compound, symmetry, case, method, remark, result
O-site N with added H close to the a-SiO2/a-InGaZnO4 interface, -, 1.1 Å into the amorphous InGaZnO4 from interface 2, HISS, one site in one model; the defect moves or rebonds away from this site; an unsure charge correction; the passivant doesn't stay bonded at the defect; its depth differs with its charge; not checked against measurements, energy gain on capture of a free H atom (positive if bound) without change of the charge state +4 2.00 eV
a single Zr adatom at a close-packed step of V(110), -, -, GGA-PBEsol, the same calculation in r2SCAN+rVV10 missed its lab check on barriers, "terrace migration energy for hopping, upper terrace 0.106 eV; activation energy for adatom hopping along the foot of the step 0.205 eV; energy barrier for an adatom at the upper step edge to hop down to the lower terrace 1.214 eV; Schwoebel barrier for hopping over the step edge (descent saddle less terrace saddle) 1.257 eV; activation energy for step descent via the exchange mechanism, starting at the upper edge 0.351 eV; EES (exchange), descent saddle relative to terrace saddle 0.394 eV"
TaB2, P6/mmm, K on Ta's site, r²SCAN, not checked against measurements; the ideal crystal is unstable in this method, solution energy of K relative to bulk K and bulk Ta 4.56 eV
amorphous GaZnO_x (Ga/Zn = 5/1), -, "Ga atom (bonded to 4 O; 2.86 Å from the defect) at interstitial H (charge -1; as H on metal; nearest metals Ga at 1.5 Å, Ga at 2.5 Å, Ga at 2.8 Å, Ga at 2.9 Å and Ga at 2.9 Å)", LAK on r²SCAN geometries, such values missed their lab check; a learned potential made the glass; usually not the lowest form at this charge; includes a lasting rearrangement of the glass, gallium-71 quadrupolar coupling C_Q 11.9 MHz
amorphous Ga-Zn oxide (Ga:Zn = 2:1), -, "O atom (bonded to 2 Ga and 1 Zn; 3.34 Å from the defect) at an O vacancy (charge +2; the missing O was bonded to 3 Ga and 1 Zn; nearest metals Ga at 2.4 Å, Ga at 2.4 Å, Ga at 2.5 Å, Zn at 2.7 Å and Zn at 3.0 Å)", LAK on r²SCAN geometries, such values missed their lab check; a learned potential made the glass; includes a lasting rearrangement of the glass, ¹⁷O quadrupole coupling C_Q (eQV_zz/h) 5.05 MHz
H3O⁺-assisted cleavage of the Si–N bond of Si(NH2)2(OH)-NH2 (a Si3N4 model cluster) by H3PO4 in water, -, "3 further explicit waters, etchant at 1 mol/L, its parts already together, associative path", LC-ωPBE-D3(BJ)/SMD//B3LYP-D4, this method missed its lab check; ωB97M-V's Si-N barriers are far below those from measured etch rates, "overall free-energy barrier ΔG‡ (25 °C, largest climb from the reactants or any earlier minimum) 48.1 kJ mol⁻¹; log₁₀(k_TST/s⁻¹) per bond (25 °C, [preassociated etchant] = 1 M) 4.4"
aqueous cleavage of the Si-O bond of Si(CH3)2(OH)-OH (a cluster model of a low-k organosilicate) by OH⁻, -, "3 further explicit waters, etchant at 1 mol/L, associative path", r²SCAN-D4/SMD//B3LYP-D4, this method missed its lab check, "overall free-energy barrier ΔG‡ (25 °C, largest climb from the reactants or any earlier minimum) 65.1 kJ mol⁻¹; log10 of the Eyring rate constant per bond (s⁻¹) at 25 °C and 1 M etchant 1.4"
V2N, P-31m, tin interstitial (Sn_i), RPBE on r²SCAN geometries, not checked against measurements, E_sol(Sn) vs. bulk Sn 7.15 eV